compound, symmetry, system, functional, remark, result
HfZrO4, P-421m, "(001) surface, 19.3 Å film", DFT (r2SCAN), -, mean distance to the nearest neighbour 2.031 Å; distance between the film's outermost nuclei 17.80 Å; shortest distance between two atoms 1.952 Å
CuMnSe2, "R-3m, #166", "(11-20) face, 5.6 Å slab", DFT (PBE), -, mean distance to the nearest neighbour 2.512 Å; distance between the film's outermost nuclei 3.555 Å; shortest distance between two atoms 2.441 Å
FeCo2Si6, P-3m1, "(10-10) surface, 6.5 Å film", DFT (PBEsol), doubtful, mean distance to the nearest neighbour 2.255 Å; distance between the film's outermost nuclei 5.368 Å; shortest distance between two atoms 2.241 Å
zirconium (Zr), -, "(0001)-oriented film, approx. thickness 8 Å, Fe instead of the outermost Zr", DFT (PBE), -, mean distance to the nearest neighbour 2.578 Å; height between the outermost atoms 4.858 Å; distance from a replaced site to the nearest atom of the rest of the film 2.429 Å